Task: estimate the a learned potential, quasi-harmonic to first order, on a structure that the potential relaxed and DFT didn't result for Zr4TaNbN6 (space group Pm).
Answer: orientationally averaged coefficient of linear thermal expansion α at 300 K from a machine-learned interatomic potential 5.3 ×10⁻⁶ K⁻¹, average coefficient of linear thermal expansion between 300 and 1000 K from a machine-learned interatomic potential 6.4 ×10⁻⁶ K⁻¹, MLIP-predicted mode-averaged Gruneisen parameter at T = 300 K 1.66 and thermal pressure coefficient at 300 K from a machine-learning potential 4.54 MPa/K

Q: What does a learned potential, quasi-harmonic to first order, on a structure that the potential relaxed and DFT didn't give for ZrRh4Ir (space group P4/mmm)?
A: The orientationally averaged coefficient of linear thermal expansion α at 300 K from a machine-learned interatomic potential is 7.5 ×10⁻⁶ K⁻¹, the average coefficient of linear thermal expansion between 300 and 1000 K from a machine-learned interatomic potential is 7.8 ×10⁻⁶ K⁻¹, the MLIP-predicted mode-averaged Gruneisen parameter at T = 300 K is 2.13, the thermal pressure coefficient at 300 K from a machine-learning potential is 5.70 MPa/K, the linear thermal expansion coefficient along the a axis at 300 K from a machine-learning potential is 7.9 ×10⁻⁶ K⁻¹ and the MLIP-predicted axial thermal expansion coefficient αb at 300 K is 7.9 ×10⁻⁶ K⁻¹.